Simulation summary

r²SCAN gives LiPt₈ (space group I4/mmm) a formation energy from the elements of -0.20 eV per atom.
PET-OMat-S (machine-learned potential) predicts that AlCaGaNi₅ (space group Cmcm) has a formation energy from the elements of -0.23 eV per atom.